rhombohedral Zn2Co5SmEu [R-3m] | PBE+U | cell parameter a: 5.142 Å | lattice parameter c: 36.97 Å
Ni4Bi3Sb [P-6m2] | DFT-PBEsol | cell parameter a: 4.051 Å | lattice parameter c: 10.34 Å | calculated density: 11.11 g/cm^3 | average nearest-neighbor distance ⟨d_NN⟩: 2.606 Å | minimum distance from Sb to its nearest neighbors: 2.643 Å | longest Sb–X distance (X = first-shell neighbor): 2.643 Å
orthorhombic W2ZrHfP4 [Pmm2] | DFT-r2SCAN | cell parameter a: 3.272 Å | b lattice parameter: 3.402 Å | lattice parameter c: 11.61 Å | calculated density: 9.781 g/cm^3 | average nearest-neighbor distance ⟨d_NN⟩: 2.504 Å | minimum distance from W to its nearest neighbors: 2.443 Å
orthorhombic ReMo2TaS8 [Pmm2] | r²SCAN+D3(BJ) | cell parameter a: 3.237 Å | b lattice parameter: 11.96 Å | lattice parameter c: 5.557 Å | calculated density: 6.292 g/cm^3 | average nearest-neighbor distance ⟨d_NN⟩: 2.401 Å | minimum distance from S to its nearest neighbors: 2.381 Å
SnPbO2 [Cmc21] | rev-vdW-DF2 | cell parameter a: 4.794 Å | b lattice parameter: 5.141 Å | lattice parameter c: 11.84 Å | calculated density: 8.150 g/cm^3 | average nearest-neighbor distance ⟨d_NN⟩: 2.174 Å | minimum distance from Pb to its nearest neighbors: 2.301 Å
trigonal AlGaAs2 [P3m1], +0.75% biaxial strain in the (0001) plane | DFT-PBEsol | cell parameter a: 4.041 Å | lattice parameter c: 19.73 Å | calculated density: 4.401 g/cm^3 | average nearest-neighbor distance ⟨d_NN⟩: 2.471 Å | minimum distance from As to its nearest neighbors: 2.467 Å | longest As–X distance (X = first-shell neighbor): 2.476 Å
Fe2NiV6O18 [P-1] | PBE+U | cell parameter a: 4.911 Å | b lattice parameter: 7.346 Å | lattice parameter c: 9.061 Å
HfTiN2 [P4/mmm], +1% biaxial strain in the (001) plane | DFT-PBEsol | cell parameter a: 3.127 Å | lattice parameter c: 4.341 Å | calculated density: 9.952 g/cm^3 | average nearest-neighbor distance ⟨d_NN⟩: 2.171 Å | minimum distance from Hf to its nearest neighbors: 2.171 Å | longest Hf–X distance (X = first-shell neighbor): 2.211 Å